{"compound": "amorphous Ga-Zn oxide (Ga:Zn = 5:1)", "system": "O atom (bonded to 2 Ga and 2 Zn; 2.60 Å from the defect) at an O vacancy with one H 3.9 Å away (charge +1; as H on metal; the missing O was bonded to 3 Ga; the metals nearest to the vacant site are Ga at 1.8 Å, Ga at 2.1 Å, Ga at 2.4 Å, Ga at 2.9 Å and Ga at 3.2 Å)", "method": "HSE06 on r2SCAN geometries", "remark": "such values missed their lab check; a learned potential made the glass", "quadrupole coupling C_Q of ¹⁷O [MHz]": -3.63}
{"compound": "GaAs(110) surface terminated by one OH per top-layer Ga and one H per top-layer As", "system": "reaction O-H* + InMe3 → O-InMe2* + CH4 (first ligand exchange), slab model with a 1.35 nm² lateral cell", "method": "r2SCAN+rVV10", "remark": "not checked against measurements", "adsorption energy before reaction (negative if bound) [eV]": -1.12, "reaction energy (from the separated reactants to the separated products) [eV]": -1.76, "reaction energy (from the separated reactants to the adsorbed products, before desorption) [eV]": -1.96, "desorption energy of the gaseous product [eV]": 0.19}
{"compound": "ordered Ga₀.₅Al₀.₅Sb", "space_group": "No. 115", "system": "vanadium dopant on an aluminum site, atomically ordered alloy", "method": "DD-RSH-CAM", "remark": "this method missed its lab check", "highest stable charge [e]": 0.00, "lowest stable charge [e]": -1}
{"compound": "AlN(0001) with a 3:4 ratio of adsorbed F to top-layer Al", "system": "surface Al atom (bonded to F and 3 N; 1.7 Å below the adsorbate-free surface's top heavy atom) beside intact adsorbed acetic acid, 1.00 nm⁻² coverage", "method": "HSE06 ΔSCF on r2SCAN+rVV10 geometries", "remark": "its lab check passed, but had no case like this; the slab has an unscreened polarization field; the slab's own field lowers the top's lines by roughly 0.55 eV against the substrate's; a bond of the surface opens", "core-level Al 2p3/2 binding-energy shift (relative to the substrate's own line) [eV]": -0.29}